{"compound": "WTiSe3Te", "space_group": "P3m1, trigonal", "method": "HISS", "theoretical band gap [eV]": 0.0}
{"compound": "Sc2ZrAlN", "space_group": "P4/mmm", "method": "DFT (r2SCAN)", "density [g/cm³]": 4.294, "mean distance to the nearest neighbour [Å]": 2.382, "lattice constant a [Å]": 4.382, "lattice constant c [Å]": 4.474, "mean distance from the Zr site to its 2 nearest neighbours [Å]": 2.237}
{"compound": "W2NbMo", "space_group": "P-1, triclinic", "method": "hybrid DFT (HSE06)", "formation energy [eV/atom]": -0.1}
{"compound": "AgSeO3", "space_group": "P21/m, monoclinic", "system": "+4.5% (001) biaxial strain", "method": "HISS", "theoretical smallest direct gap [eV]": 3.249, "energy relative to the unstrained cell [meV/atom]": 20.45, "mean in-plane stress, positive in tension [GPa]": 5.251}
{"compound": "MgScZnGa", "space_group": "Pmmm", "method": "DFT (r2SCAN)", "density [g/cm³]": 4.709, "mean distance to the nearest neighbour [Å]": 2.853, "lattice constant a [Å]": 3.554, "lattice constant b [Å]": 4.464, "lattice constant c [Å]": 4.542, "mean distance from the Sc site to its 12 nearest neighbours [Å]": 2.974}
{"compound": "Co2ZrGe2", "space_group": "I4/mmm, tetragonal", "system": "-1.6% (110) biaxial strain", "method": "PET-OMat-S (machine-learned potential)", "remark": "without LO-TO splitting", "highest zone-center phonon [cm-1]": 340}
{"compound": "ordered Mg0.5Hg0.25Zn0.25Se", "space_group": "R3m, rhombohedral", "method": "PET-MAD-S 1.6 (machine-learned potential)", "formation energy [eV/atom]": -1.0}
{"compound": "ordered Sc0.25In0.25Al0.5N", "space_group": "R-3m, rhombohedral", "method": "PET-OMAD-S (machine-learned potential)", "remark": "without LO-TO splitting", "highest zone-center phonon [cm-1]": 712}